Computed values

In experiments on Zr3N4 (cubic, I-43d), the bulk modulus is 224 GPa. Calculations on Zr3N4 in Pnma with r2SCAN meta-GGA yield a K0 of 206 GPa.